First-principles data

When LaPd2Pt (P4/mmm) is calculated with r2SCAN, the Im ε_inter at ħω = 3 eV is 17 and the Im ε_inter at ħω = 5 eV is 13.

When Ni5CuAl6 (Cmmm) is calculated with r2SCAN, the Im ε_inter at ħω = 3 eV is 13 and the Im ε_inter at ħω = 5 eV is 9.3.

We ran r2SCAN on ordered Zr0.75Ti0.25Rh (P4/mmm) and found that its Im ε_inter at ħω = 0.5 eV is 84, its Im ε_inter at ħω = 0.75 eV is 50, its Im ε_inter at ħω = 1 eV is 33, its Im ε_inter at ħω = 1.25 eV is 30, its Im ε_inter at ħω = 1.5 eV is 21 and its Im ε_inter at ħω = 2 eV is 17.

We ran r2SCAN on BaCrCoP2 (I-4m2) and found that its Im ε_inter at ħω = 3 eV is 8.1 and its Im ε_inter at ħω = 5 eV is 8.7.

We ran r2SCAN on Zr5Au3B (P63/mcm) and found that its Im ε_inter at ħω = 0.5 eV is 70, its Im ε_inter at ħω = 0.75 eV is 41, its Im ε_inter at ħω = 1 eV is 32, its Im ε_inter at ħω = 1.25 eV is 29, its Im ε_inter at ħω = 1.5 eV is 32 and its Im ε_inter at ħω = 2 eV is 25.

When Y4Bi3Te (I4/mmm) is calculated with r2SCAN+rVV10, the Im ε_inter at ħω = 0.5 eV is 3.7, the Im ε_inter at ħω = 0.75 eV is 1.1, the Im ε_inter at ħω = 1 eV is 2.8, the Im ε_inter at ħω = 1.25 eV is 5.8, the Im ε_inter at ħω = 1.5 eV is 7.0 and the Im ε_inter at ħω = 2 eV is 9.7.

We ran r2SCAN on L12 HoGa3 and found that its Im ε_inter at ħω = 0.5 eV is 59, its Im ε_inter at ħω = 0.75 eV is 24, its Im ε_inter at ħω = 1 eV is 17, its Im ε_inter at ħω = 1.25 eV is 30, its Im ε_inter at ħω = 1.5 eV is 43 and its Im ε_inter at ħω = 2 eV is 34.

When La6RhIr2Pt (R3) is calculated with r2SCAN, the Im ε_inter at ħω = 0.5 eV is 48, the Im ε_inter at ħω = 0.75 eV is 37, the Im ε_inter at ħω = 1 eV is 32, the Im ε_inter at ħω = 1.25 eV is 26, the Im ε_inter at ħω = 1.5 eV is 21 and the Im ε_inter at ħω = 2 eV is 12.

We ran r2SCAN on Au3In2Sn (Immm) and found that its Im ε_inter at ħω = 0.5 eV is 88, its Im ε_inter at ħω = 0.75 eV is 50, its Im ε_inter at ħω = 1 eV is 29, its Im ε_inter at ħω = 1.25 eV is 26, its Im ε_inter at ħω = 1.5 eV is 26 and its Im ε_inter at ħω = 2 eV is 19.

We ran r2SCAN on BaAg4Al6 (P-6m2) and found that its Im ε_inter at ħω = 0.5 eV is 118, its Im ε_inter at ħω = 0.75 eV is 65, its Im ε_inter at ħω = 1 eV is 53, its Im ε_inter at ħω = 1.25 eV is 35, its Im ε_inter at ħω = 1.5 eV is 34 and its Im ε_inter at ħω = 2 eV is 21.

When Ba2PtAu (Fm-3m) is calculated with r2SCAN, the Im ε_inter at ħω = 0.5 eV is 0.08, the Im ε_inter at ħω = 0.75 eV is 0.26, the Im ε_inter at ħω = 1 eV is 2.9, the Im ε_inter at ħω = 1.25 eV is 3.5, the Im ε_inter at ħω = 1.5 eV is 3.8 and the Im ε_inter at ħω = 2 eV is 6.9.

We ran r2SCAN on ordered Ba0.75Ca0.25Mg2 (R3m) and found that its Im ε_inter at ħω = 3 eV is 6.7 and its Im ε_inter at ħω = 5 eV is 1.7.

We ran r2SCAN on HfPS (Immm) and found that its Im ε_inter at ħω = 3 eV is 14 and its Im ε_inter at ħω = 5 eV is 13.

When Sc6CrGa2 (P-62m) is calculated with r2SCAN, the Im ε_inter at ħω = 3 eV is 13 and the Im ε_inter at ħω = 5 eV is 6.1.

When Mg4GaSi3 (Pmm2) is calculated with r2SCAN, the Im ε_inter at ħω = 3 eV is 36 and the Im ε_inter at ħω = 5 eV is 6.7.

When Sc2HfNi4Ge4 (Immm) is calculated with r2SCAN, the Im ε_inter at ħω = 0.5 eV is 37, the Im ε_inter at ħω = 0.75 eV is 25, the Im ε_inter at ħω = 1 eV is 29, the Im ε_inter at ħω = 1.25 eV is 30, the Im ε_inter at ħω = 1.5 eV is 24 and the Im ε_inter at ħω = 2 eV is 19.

When La2AuGe3 (Fmmm) is calculated with r2SCAN, the Im ε_inter at ħω = 3 eV is 16 and the Im ε_inter at ħω = 5 eV is 8.5.

We ran r2SCAN on Ca3Cu2Ge4 (C2/m) and found that its Im ε_inter at ħω = 0.5 eV is 13, its Im ε_inter at ħω = 0.75 eV is 21, its Im ε_inter at ħω = 1 eV is 14, its Im ε_inter at ħω = 1.25 eV is 11, its Im ε_inter at ħω = 1.5 eV is 10 and its Im ε_inter at ħω = 2 eV is 11.

We ran r2SCAN on Zr10WSb5 (I422) and found that its Im ε_inter at ħω = 0.5 eV is 62, its Im ε_inter at ħω = 0.75 eV is 52, its Im ε_inter at ħω = 1 eV is 39, its Im ε_inter at ħω = 1.25 eV is 29, its Im ε_inter at ħω = 1.5 eV is 23 and its Im ε_inter at ħω = 2 eV is 19.

When TiVC (I-42d) is calculated with r2SCAN, the Im ε_inter at ħω = 3 eV is 15 and the Im ε_inter at ħω = 5 eV is 7.6.

We ran r2SCAN on La2MgIr2 (Immm) and found that its Im ε_inter at ħω = 3 eV is 18 and its Im ε_inter at ħω = 5 eV is 8.7.

We ran r2SCAN on Ti2Pd6Cu (Fmmm) and found that its Im ε_inter at ħω = 0.5 eV is 57, its Im ε_inter at ħω = 0.75 eV is 46, its Im ε_inter at ħω = 1 eV is 41, its Im ε_inter at ħω = 1.25 eV is 39, its Im ε_inter at ħω = 1.5 eV is 33 and its Im ε_inter at ħω = 2 eV is 26.

We ran r2SCAN on La2Cu2SnSi (P-6m2) and found that its Im ε_inter at ħω = 3 eV is 12 and its Im ε_inter at ħω = 5 eV is 8.4.

When YSc2ZrAs4 (P2/m) is calculated with r2SCAN, the Im ε_inter at ħω = 0.5 eV is 3.6, the Im ε_inter at ħω = 0.75 eV is 5.4, the Im ε_inter at ħω = 1 eV is 7.4, the Im ε_inter at ħω = 1.25 eV is 8.7, the Im ε_inter at ħω = 1.5 eV is 9.1 and the Im ε_inter at ħω = 2 eV is 11.

We ran r2SCAN+rVV10 on LaAuBi (P63/mmc) and found that its Im ε_inter at ħω = 3 eV is 15 and its Im ε_inter at ħω = 5 eV is 7.0.

We ran r2SCAN on Y3C2Sb (P63/mmc) and found that its Im ε_inter at ħω = 0.5 eV is 21, its Im ε_inter at ħω = 0.75 eV is 15, its Im ε_inter at ħω = 1 eV is 9.7, its Im ε_inter at ħω = 1.25 eV is 8.3, its Im ε_inter at ħω = 1.5 eV is 8.2 and its Im ε_inter at ħω = 2 eV is 13.

When Ti2Rh2Zn (Immm) is calculated with r2SCAN, the Im ε_inter at ħω = 0.5 eV is 54, the Im ε_inter at ħω = 0.75 eV is 50, the Im ε_inter at ħω = 1 eV is 39, the Im ε_inter at ħω = 1.25 eV is 26, the Im ε_inter at ħω = 1.5 eV is 23 and the Im ε_inter at ħω = 2 eV is 19.

We ran r2SCAN on SrAu2GaAl (P4/nmm) and found that its Im ε_inter at ħω = 0.5 eV is 84, its Im ε_inter at ħω = 0.75 eV is 45, its Im ε_inter at ħω = 1 eV is 32, its Im ε_inter at ħω = 1.25 eV is 22, its Im ε_inter at ħω = 1.5 eV is 19 and its Im ε_inter at ħω = 2 eV is 17.

We ran r2SCAN+rVV10 on La6AuSe5 (C2/m) and found that its Im ε_inter at ħω = 3 eV is 4.2 and its Im ε_inter at ħω = 5 eV is 7.3.

When ThRhGa (P-62m) is calculated with r2SCAN, the Im ε_inter at ħω = 3 eV is 16 and the Im ε_inter at ħω = 5 eV is 12.

When Ca3Au8Si3 (C2/m) is calculated with r2SCAN, the Im ε_inter at ħω = 0.5 eV is 83, the Im ε_inter at ħω = 0.75 eV is 44, the Im ε_inter at ħω = 1 eV is 34, the Im ε_inter at ħω = 1.25 eV is 29, the Im ε_inter at ħω = 1.5 eV is 23 and the Im ε_inter at ħω = 2 eV is 17.

We ran r2SCAN on TaVRh (P4mm) and found that its Im ε_inter at ħω = 0.5 eV is 72, its Im ε_inter at ħω = 0.75 eV is 46, its Im ε_inter at ħω = 1 eV is 52, its Im ε_inter at ħω = 1.25 eV is 45, its Im ε_inter at ħω = 1.5 eV is 38 and its Im ε_inter at ħω = 2 eV is 30.